We ran HSE06 on rock-salt CaTe (space group Fm-3m) and found that its Voigt–Reuss–Hill shear modulus is 25.45 GPa, its isotropic Young's modulus in the Voigt–Reuss–Hill (VRH) scheme is 62.78 GPa, its elastic stiffness constant C44 is 19.86 GPa, its Voigt-Reuss-Hill Poisson ratio ν_VRH is 0.234, its aggregate compressional wave velocity V_P is 4.133 km s⁻¹ and its S-wave velocity of the polycrystalline material is 2.437 km s⁻¹.

When Ba₈SbAs₃H₄ (space group I4mm, no. 107) is calculated with PET-MAD-S 1.6 (machine-learned potential), the Voigt–Reuss–Hill shear modulus is 18.78 GPa, the isotropic Young's modulus in the Voigt–Reuss–Hill (VRH) scheme is 47.60 GPa, the highest Γ-point phonon frequency of the simulation cell is 948.9 cm^-1, the enthalpy of mixing ΔH_mix from the P4/nmm end members Ba₂SbH and Ba₂AsH is 5.808 meV atom⁻¹, the Voigt-Reuss-Hill Poisson ratio ν_VRH is 0.268 and the aggregate compressional wave velocity V_P is 3.418 km s⁻¹.

When HfZr2Pt3Al3 (space group Amm2) is calculated with PET-MAD-S 1.6 (machine-learned potential) (remark: doubtful: it relaxed to a cell whose proportions differ from the given one's by over 8%), the Voigt–Reuss–Hill shear modulus is 53.14 GPa, the isotropic Young's modulus in the Voigt–Reuss–Hill (VRH) scheme is 143.2 GPa, the highest Γ-point phonon frequency of the simulation cell is 317.9 cm^-1, the enthalpy of mixing ΔH_mix from the P-62m end members HfPtAl and ZrPtAl is -1.022 meV atom⁻¹, the Voigt-Reuss-Hill Poisson ratio ν_VRH is 0.347 and the aggregate compressional wave velocity V_P is 4.598 km s⁻¹.

When MoAlSb (space group I4mm, no. 107) is calculated with SevenNet-0 (machine-learned potential), the Voigt–Reuss–Hill shear modulus is 18.32 GPa, the isotropic Young's modulus in the Voigt–Reuss–Hill (VRH) scheme is 52.32 GPa, the elastic stiffness constant C11 is 162.9 GPa, the elastic stiffness constant C12 is 118.8 GPa, the elastic stiffness constant C13 is 90.99 GPa and the elastic stiffness constant C33 is 162.4 GPa.

We ran SevenNet-l3i5 (machine-learned potential) on La₂Ru₃Ni (space group R-3m, no. 166) and found that its Voigt–Reuss–Hill shear modulus is 10.08 GPa, its isotropic Young's modulus in the Voigt–Reuss–Hill (VRH) scheme is 29.46 GPa, its elastic stiffness constant C11 is 156.6 GPa, its elastic stiffness constant C12 is 151.6 GPa, its elastic stiffness constant C13 is 100.8 GPa and its elastic stiffness constant C33 is 141.6 GPa.

We ran PBEsol on In3PAs2 (space group Pm) and found that its Voigt–Reuss–Hill shear modulus is 27.67 GPa, its isotropic Young's modulus in the Voigt–Reuss–Hill (VRH) scheme is 71.75 GPa, its Voigt-Reuss-Hill Poisson ratio ν_VRH is 0.297 and its calculated Vickers hardness (empirical relation) is 4.178 GPa.

When CaMgSn₂O₆ (space group R3, no. 146) is calculated with SevenNet-0 (machine-learned potential), the Voigt–Reuss–Hill shear modulus is 55.05 GPa, the isotropic Young's modulus in the Voigt–Reuss–Hill (VRH) scheme is 143.9 GPa, the highest Γ-point phonon frequency of the simulation cell is 586.5 cm^-1, the enthalpy of mixing ΔH_mix from the R-3 end members CaSnO₃ and MgSnO₃ is 13.57 meV atom⁻¹, the Voigt-Reuss-Hill Poisson ratio ν_VRH is 0.307 and the aggregate compressional wave velocity V_P is 6.178 km s⁻¹.

We ran MEAM (force field) on Cr₄Fe₅ (space group I4/mmm, no. 139) and found that its Voigt–Reuss–Hill shear modulus is 86.16 GPa, its isotropic Young's modulus in the Voigt–Reuss–Hill (VRH) scheme is 223.0 GPa, its elastic stiffness constant C11 is 262.4 GPa, its elastic stiffness constant C12 is 147.8 GPa, its elastic stiffness constant C13 is 129.8 GPa and its elastic stiffness constant C33 is 287.3 GPa.

When Rh₄CuAl₅ (space group P4/mmm, no. 123) is calculated with SevenNet-0 (machine-learned potential), the Voigt–Reuss–Hill shear modulus is 36.12 GPa, the isotropic Young's modulus in the Voigt–Reuss–Hill (VRH) scheme is 101.4 GPa, the elastic stiffness constant C11 is 215.5 GPa, the elastic stiffness constant C12 is 161.6 GPa, the elastic stiffness constant C13 is 158.5 GPa and the elastic stiffness constant C33 is 186.7 GPa.

When Ga₃BNP₃ (space group Cm, no. 8) is calculated with PBEsol, the Voigt–Reuss–Hill shear modulus is 74.31 GPa, the isotropic Young's modulus in the Voigt–Reuss–Hill (VRH) scheme is 184.3 GPa, the Voigt-Reuss-Hill Poisson ratio ν_VRH is 0.240, the calculated Vickers hardness (empirical relation) is 11.22 GPa, the aggregate compressional wave velocity V_P is 6.998 km s⁻¹ and the S-wave velocity of the polycrystalline material is 4.093 km s⁻¹.

We ran r2SCAN on LiCuHPS₄ (space group P1, no. 1) and found that its Voigt–Reuss–Hill shear modulus is 17.05 GPa, its isotropic Young's modulus in the Voigt–Reuss–Hill (VRH) scheme is 43.44 GPa, its highest Γ-point phonon frequency of the simulation cell is 2286 cm^-1, its Voigt-Reuss-Hill Poisson ratio ν_VRH is 0.274, its aggregate compressional wave velocity V_P is 4.533 km s⁻¹ and its S-wave velocity of the polycrystalline material is 2.530 km s⁻¹.

When Mg₁₂Sc (space group I4/mmm, no. 139) is calculated with SevenNet-0 (machine-learned potential), the Voigt–Reuss–Hill shear modulus is 13.45 GPa, the isotropic Young's modulus in the Voigt–Reuss–Hill (VRH) scheme is 36.24 GPa, the elastic stiffness constant C11 is 61.97 GPa, the elastic stiffness constant C12 is 27.51 GPa, the elastic stiffness constant C13 is 29.08 GPa and the elastic stiffness constant C33 is 59.58 GPa.

We ran PET-MAD-S 1.6 (machine-learned potential) on CsAlTe2 (space group C2/c) and found that its Voigt–Reuss–Hill shear modulus is 7.06 GPa, its isotropic Young's modulus in the Voigt–Reuss–Hill (VRH) scheme is 17.61 GPa, its Voigt-Reuss-Hill Poisson ratio ν_VRH is 0.247, its aggregate compressional wave velocity V_P is 2.255 km s⁻¹, its S-wave velocity of the polycrystalline material is 1.307 km s⁻¹ and its Θ_D (elastic) is 124.6 K.

We ran SevenNet-0 (machine-learned potential) on Zr₂Ni₃CuGa₂ (space group P3m1, no. 156) and found that its Voigt–Reuss–Hill shear modulus is 37.52 GPa, its isotropic Young's modulus in the Voigt–Reuss–Hill (VRH) scheme is 103.9 GPa, its elastic stiffness constant C11 is 201.2 GPa, its elastic stiffness constant C12 is 132.6 GPa, its elastic stiffness constant C13 is 115.6 GPa and its elastic stiffness constant C33 is 222.4 GPa.

We ran SevenNet-0 (machine-learned potential) on AgCuF₆ (space group R-3, no. 148) and found that its Voigt–Reuss–Hill shear modulus is 13.22 GPa, its isotropic Young's modulus in the Voigt–Reuss–Hill (VRH) scheme is 32.46 GPa, its elastic stiffness constant C11 is 30.97 GPa, its elastic stiffness constant C12 is 5.62 GPa, its elastic stiffness constant C13 is 17.46 GPa and its elastic stiffness constant C33 is 50.10 GPa.

When Hf₃TiTa₄Cr₄ (space group P2/m, no. 10) is calculated with SevenNet-0 (machine-learned potential), the Voigt–Reuss–Hill shear modulus is 36.29 GPa, the isotropic Young's modulus in the Voigt–Reuss–Hill (VRH) scheme is 101.8 GPa, the highest Γ-point phonon frequency of the simulation cell is 278.5 cm^-1, the enthalpy of mixing ΔH_mix from the Imma end members TiTaCr and HfTaCr is -1.616 meV atom⁻¹, the Voigt-Reuss-Hill Poisson ratio ν_VRH is 0.402 and the aggregate compressional wave velocity V_P is 4.227 km s⁻¹.

When MgCdHg₂Se₄ (space group P-1, no. 2) is calculated with PET-OMat-S (machine-learned potential) (remark: doubtful: it relaxed to a cell whose proportions differ from the given one's by over 8%), the Voigt–Reuss–Hill shear modulus is 7.15 GPa, the isotropic Young's modulus in the Voigt–Reuss–Hill (VRH) scheme is 17.70 GPa, the highest Γ-point phonon frequency of the simulation cell is 293.0 cm^-1, the Voigt-Reuss-Hill Poisson ratio ν_VRH is 0.238, the aggregate compressional wave velocity V_P is 1.846 km s⁻¹ and the S-wave velocity of the polycrystalline material is 1.083 km s⁻¹.

We ran SevenNet-0 (machine-learned potential) on Nb₅VNi₂ (space group P-4m2, no. 115) and found that its Voigt–Reuss–Hill shear modulus is 40.16 GPa, its isotropic Young's modulus in the Voigt–Reuss–Hill (VRH) scheme is 112.2 GPa, its highest Γ-point phonon frequency of the simulation cell is 193.1 cm^-1, its enthalpy of mixing ΔH_mix from the Pm-3n end members V₃Ni and Nb₃Ni is 28.59 meV atom⁻¹, its Voigt-Reuss-Hill Poisson ratio ν_VRH is 0.397 and its aggregate compressional wave velocity V_P is 5.339 km s⁻¹.

When Mg2GeO4 (Fd-3m) is measured, the shear modulus is 110 GPa (spinel, single crystal, 298 K), the C11 is 300 GPa (spinel, single crystal, 298 K), the C12 is 118 GPa (spinel, single crystal, 298 K) and the C44 is 126 GPa (spinel, single crystal, 298 K). We ran r2SCAN on γ-magnesium orthogermanate and found that its Voigt–Reuss–Hill shear modulus is 109.8 GPa, its isotropic Young's modulus in the Voigt–Reuss–Hill (VRH) scheme is 274.3 GPa, its elastic stiffness constant C11 is 302.2 GPa, its elastic stiffness constant C12 is 122.0 GPa, its elastic stiffness constant C44 is 125.4 GPa and its Voigt-Reuss-Hill Poisson ratio ν_VRH is 0.249.

When Nb₆CP₂ (space group C2/m, no. 12) is calculated with SevenNet-l3i5 (machine-learned potential), the Voigt–Reuss–Hill shear modulus is 56.58 GPa, the isotropic Young's modulus in the Voigt–Reuss–Hill (VRH) scheme is 152.5 GPa, the Voigt-Reuss-Hill Poisson ratio ν_VRH is 0.347, the aggregate compressional wave velocity V_P is 5.683 km s⁻¹, the S-wave velocity of the polycrystalline material is 2.748 km s⁻¹ and the Θ_D (elastic) is 368.4 K.

When IrNi₃CuAl₅ (space group P4mm, no. 99) is calculated with MACE-MPA-0 (machine-learned potential), the Voigt–Reuss–Hill shear modulus is 72.96 GPa, the isotropic Young's modulus in the Voigt–Reuss–Hill (VRH) scheme is 192.5 GPa, the elastic stiffness constant C11 is 237.0 GPa, the elastic stiffness constant C12 is 149.1 GPa, the elastic stiffness constant C13 is 150.3 GPa and the elastic stiffness constant C33 is 222.7 GPa.

When Ba₂SrAu₃O₆ (space group C2/m, no. 12) is calculated with MACE-MPA-0 (machine-learned potential), the Voigt–Reuss–Hill shear modulus is 14.76 GPa, the isotropic Young's modulus in the Voigt–Reuss–Hill (VRH) scheme is 39.84 GPa, the highest Γ-point phonon frequency of the simulation cell is 613.1 cm^-1, the enthalpy of mixing ΔH_mix from the R-3m end members BaAuO₂ and SrAuO₂ is 1.174 meV atom⁻¹, the Voigt-Reuss-Hill Poisson ratio ν_VRH is 0.350 and the aggregate compressional wave velocity V_P is 3.155 km s⁻¹.

We ran PET-MAD-S 1.6 (machine-learned potential) on NbRh₄Al₅ (space group P4/mmm, no. 123) and found that its Voigt–Reuss–Hill shear modulus is 97.33 GPa, its isotropic Young's modulus in the Voigt–Reuss–Hill (VRH) scheme is 245.0 GPa, its elastic stiffness constant C11 is 297.3 GPa, its elastic stiffness constant C12 is 96.82 GPa, its elastic stiffness constant C13 is 116.5 GPa and its elastic stiffness constant C33 is 268.1 GPa.

We ran MACE-MPA-0 (machine-learned potential) on Sr₃InO (space group P6₃/mmc, no. 194) and found that its Voigt–Reuss–Hill shear modulus is 13.50 GPa, its isotropic Young's modulus in the Voigt–Reuss–Hill (VRH) scheme is 35.69 GPa, its elastic stiffness constant C11 is 62.29 GPa, its elastic stiffness constant C12 is 27.33 GPa, its elastic stiffness constant C13 is 11.04 GPa and its elastic stiffness constant C33 is 76.69 GPa.

When AgSnAsTe₃ (space group P2₁/m, no. 11) is calculated with PET-OMAD-S (machine-learned potential), the Voigt–Reuss–Hill shear modulus is 18.41 GPa, the isotropic Young's modulus in the Voigt–Reuss–Hill (VRH) scheme is 46.36 GPa and the Voigt-Reuss-Hill Poisson ratio ν_VRH is 0.259.

We ran PET-OMat-S (machine-learned potential) on Ba₂SrAl₂As₄ (space group C2/m, no. 12) and found that its Voigt–Reuss–Hill shear modulus is 20.04 GPa, its isotropic Young's modulus in the Voigt–Reuss–Hill (VRH) scheme is 50.80 GPa, its Voigt-Reuss-Hill Poisson ratio ν_VRH is 0.268, its aggregate compressional wave velocity V_P is 3.717 km s⁻¹, its S-wave velocity of the polycrystalline material is 2.094 km s⁻¹ and its Θ_D (elastic) is 226.0 K.

When Cs2AuAs (space group Cmcm) is calculated with PET-OMat-S+D3(BJ) (machine-learned potential), the Voigt–Reuss–Hill shear modulus is 7.24 GPa, the isotropic Young's modulus in the Voigt–Reuss–Hill (VRH) scheme is 18.75 GPa, the Voigt-Reuss-Hill Poisson ratio ν_VRH is 0.295, the aggregate compressional wave velocity V_P is 2.000 km s⁻¹, the S-wave velocity of the polycrystalline material is 1.079 km s⁻¹ and the Θ_D (elastic) is 108.7 K.

When Hf₆InPb (space group P-6m2, no. 187) is calculated with SevenNet-0 (machine-learned potential), the Voigt–Reuss–Hill shear modulus is 8.60 GPa, the isotropic Young's modulus in the Voigt–Reuss–Hill (VRH) scheme is 25.12 GPa, the highest Γ-point phonon frequency of the simulation cell is 120.0 cm^-1, the Voigt-Reuss-Hill Poisson ratio ν_VRH is 0.461, the aggregate compressional wave velocity V_P is 3.022 km s⁻¹ and the S-wave velocity of the polycrystalline material is 0.813 km s⁻¹.

We ran PET-MAD-S 1.6 (machine-learned potential) on Pd4SeS3 (space group P-1) and found that its Voigt–Reuss–Hill shear modulus is 31.79 GPa, its isotropic Young's modulus in the Voigt–Reuss–Hill (VRH) scheme is 87.76 GPa, its highest Γ-point phonon frequency of the simulation cell is 379.1 cm^-1, its enthalpy of mixing ΔH_mix from the P42/m end members PdSe and PdS is 0.871 meV atom⁻¹, its Voigt-Reuss-Hill Poisson ratio ν_VRH is 0.380 and its aggregate compressional wave velocity V_P is 4.865 km s⁻¹.

When AlZrTaO6 (space group P42nm) is calculated with MACE-MPA-0 (machine-learned potential), the Voigt–Reuss–Hill shear modulus is 99.14 GPa, the isotropic Young's modulus in the Voigt–Reuss–Hill (VRH) scheme is 254.2 GPa, the elastic stiffness constant C11 is 250.9 GPa, the elastic stiffness constant C12 is 162.1 GPa, the elastic stiffness constant C13 is 130.6 GPa and the elastic stiffness constant C33 is 431.4 GPa.

When YCo3Ir2 (space group P6/mmm) is calculated with MACE-MPA-0 (machine-learned potential), the Voigt–Reuss–Hill shear modulus is 71.12 GPa, the isotropic Young's modulus in the Voigt–Reuss–Hill (VRH) scheme is 186.0 GPa, the elastic stiffness constant C11 is 243.9 GPa, the elastic stiffness constant C12 is 106.4 GPa, the elastic stiffness constant C13 is 113.2 GPa and the elastic stiffness constant C33 is 305.1 GPa.

When La₃Pt₂NiZnSn₂ (space group Amm2, no. 38) is calculated with MACE-MPA-0 (machine-learned potential), the Voigt–Reuss–Hill shear modulus is 33.27 GPa, the isotropic Young's modulus in the Voigt–Reuss–Hill (VRH) scheme is 87.55 GPa, the Voigt-Reuss-Hill Poisson ratio ν_VRH is 0.316, the aggregate compressional wave velocity V_P is 3.634 km s⁻¹, the S-wave velocity of the polycrystalline material is 1.885 km s⁻¹ and the Θ_D (elastic) is 220.8 K.